Compound & Space group & Case & Method & Remark & Result \\
\hline
monoclinic Hf$_2$TeSe & No. 7 & - & MS-B86bl & - & formation energy from the elements -0.86 eV/atom \\
orthorhombic Tl$_2$Ba & No. 74 & - & hybrid DFT (HSE06) & - & mean atomic volume 34.5 Å3/atom \\
SrVNO2 & P4mm & - & DFT (PBEsol) & doubtful & mean electronic dielectric constant ε$_∞$ 6.801; lattice thermal conductivity (κ$_{xx}$ + κ$_{yy}$ + κ$_{zz}$)/3 at 300 K 6.942 W/(m·K); κ$_{lat}$ ⊥ c at 300 K 8.273 W/(m·K); orientation-averaged phonon thermal conductivity at 300 K for isotopically pure material 6.958 W/(m·K); static refractive index n(0) averaged over directions 2.608 \\
trigonal Ag$_2$RbFrTe$_2$ & No. 164 & at 1.5 GPa & hybrid DFT (HSE06) & - & computed minimum direct band gap 1.337 eV \\
orthorhombic Cd$_2$MgSe$_3$ & No. 36 & - & hybrid DFT (HSE06) & - & computed electronic band gap 2.31 eV \\
MgZr2Si & P4/mmm & - & SG4 & - & mean atomic volume 18.7 Å3/atom \\
tetragonal SnGaZn$_5$ & No. 123 & - & DFT (LDA) & - & average DOS within approximately ±0.2 eV of the Fermi level 0.332 states/eV per atom \\
cubic Al$_3$Rh & No. 223 & - & hybrid DFT (HSE06) & - & average DOS within approximately ±0.2 eV of the Fermi level 0.117 states/eV per atom \\
Be2Cd2STe3 & P-4m2 & - & PBEsol+D3 & - & mean atomic volume 24.6 Å3/atom \\
trigonal Zn$_4$Hg$_2$S$_3$Se$_3$ & No. 156 & - & PET-OMAD-S (machine-learned potential) & without LO-TO splitting & highest-frequency Γ mode without LO–TO splitting 326 cm^-1 \\
trigonal AlGa$_2$BSb$_4$ & No. 156 & -2% biaxial strain in the (0001) plane & DFT (PBEsol) & without LO-TO splitting & highest-frequency Γ mode without LO–TO splitting 520 cm^-1 \\
monoclinic AuK$_2$Rb$_2$ICl$_2$ & No. 10 & - & WC & - & computed electronic band gap 3.12 eV \\
orthorhombic AuMgCsSe$_2$ & No. 67 & - & DFT (PBEsol) & - & frequency of the highest optical mode at Γ in the computed cell 327.1 cm^-1 \\
tetragonal Co$_2$LuGe$_2$ & No. 139 & +3% uniaxial strain along [001] & DFT (PBEsol) & - & average DOS within approximately ±0.2 eV of the Fermi level 0.499 states/eV per atom; strain energy 6.161 meV per atom; σ (uniaxial, tension positive) 4.811 GPa \\
monoclinic Mg$_5$PbSe$_6$ & No. 12 & - & hybrid DFT (HSE06) & - & electron band mass 0.38 mₑ \\
Rb2InBi & Cmcm & - & hybrid DFT (HSE06) & - & average DOS within approximately ±0.2 eV of the Fermi level 0.678 states/eV per atom \\